| formula | space group | system | method | remark | result |
|---|---|---|---|---|---|
| Al4Ca | No. 139 | random distribution of Al on the Ca sublattice, defect-to-lattice-site ratio 6.0:100, corresponding to 30% of the calcium positions | r2SCAN on PBEsol geometries | the lattice partly rebuilt itself on relaxing; a cell changed shape, which a film might not allow | N(EF) 0.37 states/(eV atom) |
| Ru65O35 in the amorphous state | - | liquid-quenched | LDA on PBEsol geometries | not fully relaxed; a learned potential made the glass | DOS at the Fermi level 0.78 states/(eV atom) |
| Si2Ti | No. 63 | unsupported Ø 0.55 nm nanowire with [001] axial orientation, made, Ti2Si4 per period, 6 atoms in total | DFT (r2SCAN) | magnetic here, unlike the bulk, perhaps spuriously | N(EF) 0.512 states/(eV atom) |
| MoP | No. 187 | unsupported Ø 0.58 nm nanowire with [2-1-10] axial orientation, made, Mo3P3 per period, 6 atoms in total | PBEsol + non-self-consistent spin-orbit coupling on rescaled r2SCAN geometries | functionals differ widely on its moments; its moments gain little, and may vanish with more k-points | N(EF) 0.637 states/(eV atom) |